Relaxed structures from a DFT study of the step BCl3 → BCl2* + Cl* on bare Mo(110)

They can include metastable forms, forms that only their symmetry keeps from distorting, and reference structures, such as a clean host or a free molecule. Many lattices were held, and may come from another functional. Learned potentials proposed many of the starting structures, and made any amorphous part.

A slab (1 B, 3 Cl and 64 Mo atoms), relaxed in r2SCAN+rVV10 with the first 32 atoms held:
68
Lattice="10.8912 0 0 -3.6304 10.2683 0 0 0 19" pbc="T T F"
Mo 0.908 1.284 4.75
Mo 3.63 1.284 4.75
Mo 6.353 1.284 4.75
Mo 9.076 1.284 4.75
Mo 0 3.851 4.75
Mo 2.723 3.851 4.75
Mo 5.446 3.851 4.75
Mo 8.168 3.851 4.75
Mo -0.908 6.418 4.75
Mo 1.815 6.418 4.75
Mo 4.538 6.418 4.75
Mo 7.261 6.418 4.75
Mo -1.815 8.985 4.75
Mo 0.908 8.985 4.75
Mo 3.63 8.985 4.75
Mo 6.353 8.985 4.75
Mo 0 0 6.973
Mo 2.723 0 6.973
Mo 5.446 0 6.973
Mo 8.168 0 6.973
Mo -0.908 2.567 6.973
Mo 1.815 2.567 6.973
Mo 4.538 2.567 6.973
Mo 7.261 2.567 6.973
Mo -1.815 5.134 6.973
Mo 0.908 5.134 6.973
Mo 3.63 5.134 6.973
Mo 6.353 5.134 6.973
Mo -2.723 7.701 6.973
Mo 0 7.701 6.973
Mo 2.723 7.701 6.973
Mo 5.446 7.701 6.973
Mo 0.916 1.291 9.204
Mo 3.634 1.286 9.219
Mo 6.352 1.283 9.22
Mo 9.078 1.281 9.212
Mo 0.004 3.842 9.216
Mo 5.457 3.841 9.219
Mo 8.197 3.848 9.192
Mo 2.733 3.861 9.176
Mo -0.911 6.42 9.196
Mo 1.811 6.42 9.203
Mo 4.527 6.404 9.2
Mo 7.262 6.421 9.21
Mo -1.823 8.987 9.212
Mo 0.898 8.973 9.184
Mo 3.621 8.987 9.202
Mo 6.32 8.96 9.151
Mo -1.814 5.137 11.321
Mo 3.648 5.135 11.316
Mo 0.912 5.176 11.289
Mo 6.356 5.155 11.314
Mo -2.707 7.69 11.324
Mo -0.004 7.698 11.318
Mo 2.724 7.731 11.321
Mo 5.436 7.706 11.31
Mo 4.607 10.215 11.343
Mo 7.216 10.221 11.321
Mo 7.332 2.542 11.369
Mo 1.87 2.565 11.369
Mo 4.452 2.642 11.366
Mo 9.917 2.617 11.413
Mo -0.868 10.235 11.387
Mo 1.846 10.252 11.354
B 1.18 0.809 12.941
Cl 5.794 1.686 13.245
Cl 0.573 2.507 13.607
Cl 2.446 0.06 14.062

A slab (1 B, 3 Cl and 64 Mo atoms), relaxed in rev-vdW-DF2 with the first 32 atoms held:
68
Lattice="10.8912 0 0 -3.6304 10.2683 0 0 0 19" pbc="T T F"
Mo 0.908 1.284 4.75
Mo 3.63 1.284 4.75
Mo 6.353 1.284 4.75
Mo 9.076 1.284 4.75
Mo 0 3.851 4.75
Mo 2.723 3.851 4.75
Mo 5.446 3.851 4.75
Mo 8.168 3.851 4.75
Mo -0.908 6.418 4.75
Mo 1.815 6.418 4.75
Mo 4.538 6.418 4.75
Mo 7.261 6.418 4.75
Mo -1.815 8.985 4.75
Mo 0.908 8.985 4.75
Mo 3.63 8.985 4.75
Mo 6.353 8.985 4.75
Mo 0 0 6.973
Mo 2.723 0 6.973
Mo 5.446 0 6.973
Mo 8.168 0 6.973
Mo -0.908 2.567 6.973
Mo 1.815 2.567 6.973
Mo 4.538 2.567 6.973
Mo 7.261 2.567 6.973
Mo -1.815 5.134 6.973
Mo 0.908 5.134 6.973
Mo 3.63 5.134 6.973
Mo 6.353 5.134 6.973
Mo -2.723 7.701 6.973
Mo 0 7.701 6.973
Mo 2.723 7.701 6.973
Mo 5.446 7.701 6.973
Mo 6.321 8.96 9.144
Mo 0.916 1.291 9.2
Mo 3.634 1.285 9.216
Mo 6.351 1.285 9.213
Mo 9.078 1.283 9.206
Mo 0.004 3.841 9.211
Mo 5.457 3.84 9.215
Mo 8.196 3.847 9.188
Mo 2.733 3.862 9.17
Mo -0.911 6.419 9.192
Mo 1.812 6.42 9.198
Mo 4.527 6.404 9.196
Mo 7.262 6.421 9.206
Mo -1.823 8.989 9.21
Mo 0.9 8.973 9.18
Mo 3.621 8.988 9.197
Mo -1.816 5.137 11.32
Mo 3.642 5.137 11.313
Mo 0.915 5.175 11.283
Mo 6.36 5.153 11.306
Mo -2.709 7.689 11.321
Mo -0.005 7.697 11.314
Mo 2.724 7.729 11.316
Mo 5.438 7.705 11.306
Mo 4.605 10.215 11.332
Mo 7.215 10.22 11.31
Mo 1.854 10.257 11.35
Mo 7.324 2.534 11.363
Mo 1.865 2.564 11.361
Mo 4.449 2.646 11.361
Mo 9.917 2.62 11.406
Mo -0.861 10.23 11.378
B 1.191 0.808 12.927
Cl 5.777 1.699 13.245
Cl 0.555 2.507 13.591
Cl 2.455 0.061 14.055

A slab (1 B, 3 Cl and 64 Mo atoms), relaxed in PBEsol with the first 32 atoms held:
68
Lattice="10.8912 0 0 -3.6304 10.2683 0 0 0 19" pbc="T T F"
Mo 0.908 1.284 4.75
Mo 3.63 1.284 4.75
Mo 6.353 1.284 4.75
Mo 9.076 1.284 4.75
Mo 0 3.851 4.75
Mo 2.723 3.851 4.75
Mo 5.446 3.851 4.75
Mo 8.168 3.851 4.75
Mo -0.908 6.418 4.75
Mo 1.815 6.418 4.75
Mo 4.538 6.418 4.75
Mo 7.261 6.418 4.75
Mo -1.815 8.985 4.75
Mo 0.908 8.985 4.75
Mo 3.63 8.985 4.75
Mo 6.353 8.985 4.75
Mo 0 0 6.973
Mo 2.723 0 6.973
Mo 5.446 0 6.973
Mo 8.168 0 6.973
Mo -0.908 2.567 6.973
Mo 1.815 2.567 6.973
Mo 4.538 2.567 6.973
Mo 7.261 2.567 6.973
Mo -1.815 5.134 6.973
Mo 0.908 5.134 6.973
Mo 3.63 5.134 6.973
Mo 6.353 5.134 6.973
Mo -2.723 7.701 6.973
Mo 0 7.701 6.973
Mo 2.723 7.701 6.973
Mo 5.446 7.701 6.973
Mo 2.734 3.864 9.146
Mo 6.32 8.957 9.122
Mo 0.916 1.29 9.173
Mo 3.633 1.286 9.192
Mo 6.352 1.285 9.187
Mo 9.078 1.282 9.181
Mo 0.005 3.842 9.187
Mo 5.46 3.84 9.191
Mo 8.198 3.847 9.165
Mo -0.911 6.419 9.169
Mo 1.812 6.421 9.174
Mo 4.527 6.403 9.173
Mo 7.263 6.42 9.182
Mo -1.824 8.987 9.185
Mo 0.897 8.973 9.158
Mo 3.62 8.989 9.174
Mo 0.913 5.177 11.231
Mo 7.326 2.531 11.308
Mo 1.864 2.565 11.307
Mo 4.454 2.643 11.306
Mo -1.814 5.133 11.266
Mo 3.642 5.136 11.257
Mo 6.359 5.154 11.253
Mo -2.708 7.685 11.266
Mo -0.006 7.697 11.261
Mo 2.724 7.729 11.261
Mo 5.437 7.706 11.251
Mo -0.867 10.229 11.335
Mo 4.604 10.215 11.281
Mo 7.212 10.217 11.253
Mo 1.856 10.258 11.297
Mo 9.924 2.617 11.354
B 1.194 0.825 12.845
Cl 5.785 1.699 13.148
Cl 0.558 2.506 13.494
Cl 2.457 0.07 13.959
